Computed values

1. LaPt in Cmcm, r2SCAN structure, axes a < c < b: hybrid DFT (HSE06) average Fermi velocity 7.35 ×10⁵ m/s
2. gas-phase dissociative electron attachment e⁻ + Rh(EtCp)2 → Rh(EtCp) + EtCp⁻: B2GP-PLYP-D3(BJ)//ωB97X-D3(BJ) (remark: not checked against measurements) thermochemical reaction threshold ΔE(0 K) 2.53 eV
3. wurtzite Al0.67Sc0.33N with Mg on 8.33% of the cation sites and O on 8.33% of the anion sites, stress-free, one quasi-random Al28Sc16Mg4N44O4 cell, single domain: r²SCAN+rVV10 (remark: this method missed its lab check) piezoelectric strain coefficient d33 33.8 pm/V, piezoelectric strain coefficient d31 -11.9 pm/V, piezoelectric strain coefficient d15 -2.2 pm/V, thin-film piezoelectric coefficient d33,f along c, substrate-clamped 16.28 pm/V
4. the reaction C2H5* → C2H4* + H* on Ni/Si-terminated NiSi(010) (axes b < a < c): harmonic transition-state theory on RPBE//rev-vdW-DF2 log10 of the forward rate coefficient in s⁻¹ at 200 °C -1.8, log10 of the forward rate coefficient in s⁻¹ at 300 °C 0.6, log10 of the forward rate coefficient in s⁻¹ at 400 °C 2.4, common logarithm of the rate constant of the back reaction in s⁻¹ per site, at 300 °C and unit coverages -1.0
5. gaseous GaO2⁺, triplet, cation of: gallium dioxide: ωB97M-V//ωB97X-D3(BJ) (remark: the singlet is spin-contaminated, so the true gap is probably about twice this; a ground state's spin is unsure) ΔE(triplet → singlet) excluding zero-point energy 0.00 eV
6. α-quartz SiO2(0001) with 9.7 F per nm², band of the Si-F stretch of F bonded to Si (the lower in wavenumber of 2 such; one mode per cell), cell area 1.4 nm²: r²SCAN+rVV10 (remark: not checked against measurements) IR intensity per cell with the field normal to the surface 130 km/mol
7. amorphous Al2O3 with 7.2 OH/nm², bis(ethylcyclopentadienyl)ruthenium adsorbed on a full inhibitor layer of (dimethylamino)trimethylsilane (bound by SiMe3(NMe2) + H* → SiC3H9* + C2H7N; 2.7 per nm²), less one molecule per cell,, lateral cell area 1.11 nm², under 10 Pa of gas: transition-state theory on rev-vdW-DF2//r²SCAN+rVV10 (remark: not checked against measurements; one patch of a glass that a learned potential made; the slab has a lower form; with estimated vibrations) common logarithm of the fraction of sites occupied by the intact molecule at equilibrium at 250 °C, disregarding reactions -7.2
8. SiMe4 adsorbed on bare Ge(100), with buckled dimers (p(2×2)), molecularly adsorbed at 0.78 per nm²: rev-vdW-DF2//r²SCAN+rVV10 (remark: the same calculation in r2SCAN+rVV10 missed its lab check) binding energy to the surface (negative if bound) -0.42 eV
9. diamond cubic Si in No. 227, nearest-neighbor Li(i)–Ga(Si) pair, charge 0, atom: Ga with 4 Si at 2.34 to 2.44 Å and 1 Li at 2.39 Å, part of the defect: r²SCAN ΔSCF (remark: such values missed their lab check, which had only other elements; one k-point can split like atoms by about 0.3 eV) Ga 2p core-level shift with respect to Ga_Si in the -1 charge state 0.58 eV, initial-state term of ΔEB(Ga 2p) (reference: Ga on the Si site, defect charge -1) 0.58 eV, core-hole screening contribution to the Ga 2p binding-energy shift with respect to substitutional Ga_Si with charge -1 0.00 eV
10. non-crystalline Al2O3 layer over a non-crystalline InGaZnO4 underlayer, interstitial H (charge +1; 2.2 Å into the amorphous InGaZnO4 from the interface; nearest its centre are H at 0.0 Å, O at 1.0 Å and O at 1.8 Å) in a stack: PBEsol on HSE06 geometries (remark: atoms' shifts narrowly missed their lab check; one small model of the interface; includes a wider rearrangement of the stack) defect-induced initial-state ΔEB(O 1s) for one atom at a distance of 3.5 Å from the defect center 0.18 eV, defect-induced initial-state ΔEB(Ga 2p) for one atom at a distance of 3.5 Å from the defect center 0.10 eV, defect-induced initial-state ΔEB(O 1s) for one atom at a distance of 3.6 Å from the defect center -0.12 eV, defect-induced initial-state ΔEB(O 1s) for one atom at a distance of 3.8 Å from the defect center 0.18 eV
11. pair of neutral Zr and Os atoms in vacuum, lowest electronic state found, relative to the separated-atom limit: scalar-relativistic r²SCAN (remark: not checked against measurements) E_int at R = 0.8 Å 626.1 eV, E_int at R = 0.9 Å 372.0 eV, E_int at R = 1 Å 221.8 eV
12. gas-phase dissociation TeHEt → TeEt + H: PBE0-D3(BJ)//ωB97X-D3(BJ) (remark: not checked against measurements) bond dissociation energy D_0 2.65 eV
13. NbAu2 in P6/mmm, r2SCAN structure: r²SCAN + Boltzmann transport with a constant mean free path (remark: this method missed its lab check; the lattice has imaginary phonons at 295 K in one or more functionals; so anisotropic that a polycrystal's value can lie far from the mean) Hall carrier density at 295 K from the absolute value of the average Hall coefficient 1.45 ×10²² cm⁻³, Hall-effect mobility at 295 K per nm of carrier mean free path 2.48 cm2/V·s
14. amorphous HfO2 with 6.7 OH/nm², reaction Hf(NMe2)4 → HfC8H24N4(H)* (in which the surface's O-H bond parts, with what it took from the surface in brackets; Hf(NMe2)4 = tetrakis(dimethylamido)hafnium) at a full inhibitor layer of butylphosphonic acid (bound by BuPO3H2 + OH* → PC4H10O3* + H2O; 3.3 per nm²), lateral cell area 1.19 nm², under 10 Pa of gas: transition-state theory on HSE06-D3(BJ)//r²SCAN+rVV10 (remark: not checked against measurements; a product has no bond to the surface, and might desorb; an unconfirmed saddle; one patch of a glass that a learned potential made; the product can fall back, so it assumes a further step that takes 1 s; with estimated vibrations) base-10 logarithm of the per-site net rate in s⁻¹ at 150 °C, assuming no competing reactions -26.1, base-10 logarithm of the per-site net rate in s⁻¹ at 250 °C, assuming no competing reactions -25.1, base-10 logarithm of the per-site net rate in s⁻¹ at 350 °C, assuming no competing reactions -24.4
15. the gas-phase ion-pair formation e⁻ + RuO2Br → RuOBr⁺ + O⁻ + e⁻: r²SCAN-D4//ωB97X-D3(BJ) (remark: not checked against measurements; a ground state's spin is unsure) thermochemical reaction threshold ΔE(0 K) 13.09 eV
16. the Σ5 (210)[001] symmetric tilt grain boundary in fluorite NiSi2: PBEsol + Landauer transport (remark: the same calculation in r2SCAN missed its lab check on pure metals' clean boundaries; a lower structure may exist) specific resistance 3.41 fΩ m², mean electron reflectance 66.0 %, areal Landauer conductance 0.1936 ×10¹⁵ S/m²